{"compound": "Br9 Cs3 Pb2 Sn1", "space_group": "P-3m1", "method": "MACE-MPA-0 (machine-learned potential)", "remark": "doubtful: the cell and its end members may not have kept one structure", "energy of mixing from CsPbBr3 and CsSnBr3 in the Pm-3m structure [meV/atom]": 2.083}